Computed values

r2SCAN run on Cu3In2GaSe6 [C2] finished: crystal density = 5.65 g cm⁻³, decomposition energy ΔE_d (compound minus competing phases) = 4 meV per atom, cohesive energy = 3.44 eV per atom
r2SCAN run on Ni3RhAl4 [P4/mmm] finished: crystal density = 6.62 g cm⁻³, decomposition energy ΔE_d (compound minus competing phases) = 12 meV per atom, cohesive energy = 5.01 eV per atom, density of states at the Fermi level = 0.33 per eV per atom
r2SCAN run on La3BiO6 [Cmcm] finished: crystal density = 6.76 g cm⁻³, decomposition energy ΔE_d (compound minus competing phases) = 12 meV per atom, cohesive energy = 6.21 eV per atom
r2SCAN run on La2MgTiO6 [P2_1/c] finished: crystal density = 6.07 g cm⁻³, decomposition energy ΔE_d (compound minus competing phases) = -29 meV per atom, cohesive energy = 6.69 eV per atom